Simulation summary

C2/m Y2Si2O7 (110) with an I4/mmm In (110) overlayer
functional: r2SCAN+rVV10
remark: this method failed a lab check: work of separation
work of separation (WoS): 0.534 J m⁻²

R-3m RbHoS2 (10-14) with a R-3m MoB2 (10-14) overlayer
functional: r2SCAN+rVV10
remark: this method failed a lab check: work of separation
work of separation (WoS): 1.04 J m⁻²

Fm-3m Be2C (111) with a Pnma MoO3 (100) overlayer
functional: r2SCAN+rVV10
work of separation (WoS): 1.09 J m⁻²
shortest interatomic distance across the interface: 1.62 angstrom
interface dipole Δ: 2.51 eV

F-43m AlSb (111)B with a P-3m1 CaI2 (0001) overlayer
functional: r2SCAN+rVV10
work of separation (WoS): 0.173 J m⁻²
shortest interatomic distance across the interface: 4.25 angstrom
interface dipole Δ: -0.165 eV

R-3m RbTbS2 (10-11) with a Pmn2_1 Cu2CdSiS4 (110) overlayer
functional: r2SCAN+rVV10
work of separation (WoS): 0.553 J m⁻²
shortest interatomic distance across the interface: 2.26 angstrom
interface dipole Δ: 1.42 eV

I-42m Cu2CdSiTe4 (001) with a Fm-3m Al (100) overlayer
functional: r2SCAN+rVV10
remark: this method failed a lab check: work of separation
work of separation (WoS): 0.946 J m⁻²

I4mm BaSrTi2O6 (110) [perovskite (100)] with a Fm-3m Ag (100) overlayer
functional: r2SCAN+rVV10
remark: this method failed a lab check: work of separation
work of separation (WoS): 1.10 J m⁻²

Fm-3m Rh (100) with an I4/mmm In (110) overlayer, lattice match 3
functional: r2SCAN+rVV10
work of separation (WoS): 3.53 J m⁻²
shortest interatomic distance across the interface: 2.64 angstrom
contact potential difference Φ(In) − Φ(Rh): -1.10 eV